[r2SCAN+rVV10] Zr3Si5C6Ge2 (P3m1): heat of formation = -0.04 eV per atom
[r2SCAN] In5As2Sb3 (R-3m): average volume per atom = 26.1 Å3/atom